Computed values

tetragonal VPd2LaO6 (P42/nbc) by r2SCAN => total magnetic moment per atom 0.00 Bohr magnetons per atom
rhombohedral AlNi2BiO6 (R3) by r²SCAN+U+rVV10 => formation energy from the elements -1.67 eV atom⁻¹